- LiO₄Re (#12): r2SCAN ΔEf -1.99 eV atom⁻¹; vs observed: LiO4Re (phase not stated): formation enthalpy -253.4 kcal/mol, or -1.831 eV/atom (298 K)
- K5LiSb2 (P63/mmc): r2SCAN magnetization M 0.00 μ_B/atom